Calculated properties

1. Ga2O3 (amorphous), O atom (bonded to 3 Ga; 3.37 Å from the defect) at interstitial H (charge +1; as a hydroxyl; nearest metals Ga at 2.4 Å, Ga at 2.5 Å, Ga at 2.6 Å, Ga at 2.7 Å and Ga at 3.2 Å): DFT (r2SCAN) (remark: such values missed their lab check; a learned potential made the glass) ¹⁷O QCC (C_Q) 5.72 MHz, η (EFG) 0.46
2. m-HfO2 (-111) slab in vacuum (P21/c, 6 cation layers), 2×1 cell, bare, doped with 2 Al for Hf and 1 O vacancy per 87 Å² cell, dopants in the middle layers: one-shot HSE06 on r2SCAN+rVV10 orbitals and geometries (remark: not checked against measurements; the k-mesh can miss a band edge) ionization potential (IP) at the face with the higher vacuum level 7.60 eV, ionisation potential referenced to the lower of the two faces' vacuum levels 7.57 eV, electron affinity of the surface with the higher vacuum level 2.17 eV, electron affinity (EA) on the lower-vacuum-level side 2.14 eV, calculated band gap E_g (counting any surface states) 5.43 eV
3. CH2CC adsorbed on Ru(0001) precovered with 3.9 O per nm², 1.02 nm² cell: rev-vdW-DF2 shortest adsorbate-to-substrate C–Ru bond distance 2.02 angstrom, longest intra-adsorbate C-C bond length 1.42 angstrom, C-H bond length of the adsorbed species 1.10 angstrom
4. unsupported ultrathin film of rutile-phase GeO2 (P42/mnm) consisting of 4 cation planes parallel to (110), cell: 2×1, cell area: 36 Å², H2O uptake: 5 per face per cell: r2SCAN+rVV10 (remark: not checked against measurements) ⟨M–O⟩ bond length of 2-coordinated surface O atoms 1.84 angstrom, mean Bader charge of 2-coordinate oxygen at the surface -1.28 e, ⟨M–O⟩ bond length of 3-coordinated surface O atoms 1.89 angstrom, mean Bader charge of 3-coordinate oxygen at the surface -1.30 e, average bond length d_avg between surface OH and its 1 coordinating cation 1.91 angstrom, average q_Bader of surface OH bound to 1 cation -0.65 e
5. gaseous GeCl2(OiPr), name: dichloro(isopropoxo)germanium: ωB97M-V//ωB97X-D3(BJ) (remark: the ion is at best metastable) energy change of the cation on relaxation from the neutral geometry -1.17 eV
6. Cu in Fm-3m, Ti-O pair (Ti on Cu's site and interstitial O), 108-site supercell, 1.81 Å apart, sharing 3 host neighbours, O beside 3 Cu: DFT (r2SCAN) d_min(O-Cu) 1.86 angstrom
7. aqueous cleavage of the Si-Si bond of SiH2(OH)-SiH2BH3⁻ (a cluster model of boron-doped silicon) by OH⁻, extra explicit waters: 3, etchant: 1 M, mechanism: associative: LC-ωPBE-D3(BJ)/SMD//B3LYP-D4 (remark: this method missed its lab check; the change with temperature is unreliable; continuum solvation is poor at so high a charge; B3LYP-D4 and ωB97M-V disagree, so the saddle may be misplaced) log10 of the Eyring rate constant per bond (s⁻¹) at 80 °C and 1 M etchant -4.6
8. amorphous InGaZnO4 of low density (5.24 g/cm³), O atom (bonded to 1 In, 1 Ga and 1 Zn; 2.57 Å from the defect) at interstitial H (charge -1; as a hydroxyl; nearest metals Zn at 2.5 Å, Ga at 2.5 Å, In at 2.6 Å, In at 2.7 Å and Zn at 3.0 Å): HSE06 on r2SCAN geometries (remark: such values missed their lab check; a learned potential made the glass; metals trap two of the electrons, and in HSE06 such forms are almost never as stable as charge +1; includes a lasting rearrangement of the glass) ¹⁷O QCC (C_Q) 3.70 MHz